Simulation summary

Within r2SCAN, P diffusion in bulk bcc Mo (remark: this method missed its lab check) is found to have an activation energy for diffusion (including any defect formation energy) of 4.04 eV.
H abstraction from adsorbed AlH3(N(CH3)3) to give adsorbed AlH2(N(CH3)3) and adsorbed H on Ru(0001) with 9.8 O nm⁻² preadsorbed (1.02 nm² surface supercell) was studied in RPBE//rev-vdW-DF2 (remark: the layer rearranges into a higher form than its reference, and a lower one may exist; any barrier to entering the layer is left out), where its transition-state energy relative to the gas-phase reactant equals -1.76 eV.